crystal, symmetry, case, functional, remark, result
ZrOSe, P213, electrons, r2SCAN with spin–orbit coupling, -, maximum power factor divided by relaxation time at 300 K 19 ×10¹⁰ W/(m K² s); maximum power factor divided by relaxation time at 600 K 40 ×10¹⁰ W/(m K² s); maximum power factor divided by relaxation time at 900 K 50 ×10¹⁰ W/(m K² s)
GeLi8O6, "P6_3cm, No. 185", -, r2SCAN, signs depend on the cell's orientation, "piezoelectric polarisation per unit strain, e15 -0.04 C/m2; piezoelectric polarisation per unit strain, e31 -0.10 C/m2; piezoelectric polarisation per unit strain, e33 -0.18 C/m2"
Ba2TiSe3S, Immm, -, r2SCAN with spin–orbit coupling, "The undoped crystal's own electrons and holes change the coefficient by 10 μV/K or more up to 10²⁰ per cm³ at 300 K, up to 10²⁰ at 600 K and up to 10²¹ at 900 K, and the second set's often at heavier doping and lower temperature too. Those values, of which some even have their sign reversed, hang on the gap, and on giving electrons and holes the same relaxation time. r2SCAN usually makes a gap too narrow. HSE06 gives these bands a gap of 0.36 eV", thermopower of the undoped material at 300 K assuming DOS-proportional scattering -119 uV/K; thermopower of the undoped material at 600 K assuming DOS-proportional scattering -97 uV/K; thermopower of the undoped material at 900 K assuming DOS-proportional scattering -85 uV/K
Be4CdTe5, "I-4m2, No. 119", electron transport, r2SCAN with spin–orbit coupling, -, Seebeck coefficient α for a doping density of 1e+18/cm³ at 600 K -606 uV/K; Seebeck coefficient α for a doping density of 1e+19/cm³ at 600 K -410 uV/K; Seebeck coefficient α for a doping density of 1e+20/cm³ at 600 K -233 uV/K; Seebeck coefficient α for a doping density of 1e+21/cm³ at 600 K -86 uV/K
HfO6Si2, "C2/c, No. 15", holes, HSE06 with spin–orbit coupling, -, maximum power factor divided by relaxation time at 300 K 12 ×10¹⁰ W/(m K² s); maximum power factor divided by relaxation time at 600 K 22 ×10¹⁰ W/(m K² s); maximum power factor divided by relaxation time at 900 K 24 ×10¹⁰ W/(m K² s)
Cs2Ge3O9Sn, "P6_3/m, No. 176", 600 K, r2SCAN, -, lattice heat conductivity 1.1 W/mK; k_L (no isotope scattering) 1.2 W/mK; lattice contribution to the thermal conductivity with 100 nm grains 1.1 W/mK; lattice thermal diffusivity (D_lat) 0.49 mm²/s; volumetric heat capacity at constant volume 2.34 MJ/(m³ K); specific-heat-weighted anharmonic phonon linewidth in percent of frequency 7.8
Li4RhH5, I4/mmm, electrons, r2SCAN with spin–orbit coupling, "The undoped crystal's own electrons and holes change the coefficient by 10 μV/K or more up to 10²¹ per cm³ at 300 K, up to 10²¹ at 600 K and up to 10²¹ at 900 K, and the second set's often at heavier doping and lower temperature too. Those values hang on the overlap, and on giving electrons and holes the same relaxation time. r2SCAN can close a real gap", Seebeck coefficient α for a doping density of 1e+18/cm³ at 300 K -1 uV/K; Seebeck coefficient α for a doping density of 1e+19/cm³ at 300 K -1 uV/K; Seebeck coefficient α for a doping density of 1e+20/cm³ at 300 K -1 uV/K; Seebeck coefficient α for a doping density of 1e+21/cm³ at 300 K -1 uV/K
Ba4Cu2O9Sc2, "Fmmm, No. 69", -, r2SCAN, -, "RMS atomic displacement (Sc, a axis, 298 K) 0.065 Å; square root of the b-axis mean-square displacement of Sc at 298 K 0.063 Å; square root of the c-axis mean-square displacement (MSD) of Sc at 298 K 0.085 Å; RMS atomic displacement (O, a axis, 298 K) 0.111 Å; square root of the b-axis mean-square displacement of O at 298 K 0.096 Å; square root of the c-axis mean-square displacement (MSD) of O at 298 K 0.095 Å"
Mg2CoTa2O8, C2/c, -, r2SCAN+U, -, per-axis rms displacement of Mg atoms from equilibrium at 298 K 0.076 Å; per-axis rms displacement of Co atoms from equilibrium at 298 K 0.074 Å; per-axis rms displacement of Ta atoms from equilibrium at 298 K 0.060 Å; per-axis rms displacement of O atoms from equilibrium at 298 K 0.076 Å
InTe, R-3m, at 600 K, r2SCAN+rVV10, -, median group speed of heat-carrying modes in the direction of poorest heat conduction 0.82 km s⁻¹; median lifetime of phonons carrying heat along the worst-conducting direction 30 ps
CuLaSn, "P6_3/mmc, No. 194", -, r2SCAN, -, phonon cutoff energy 24 meV
hexagonal Ga2S3, P61, at 600 K, r2SCAN, -, lattice heat conductivity 3.0 W/mK; k_L (no isotope scattering) 3.0 W/mK; lattice contribution to the thermal conductivity with 100 nm grains 1.9 W/mK; lattice thermal diffusivity (D_lat) 1.6 mm²/s; volumetric heat capacity at constant volume 1.83 MJ/(m³ K); specific-heat-weighted anharmonic phonon linewidth in percent of frequency 2.7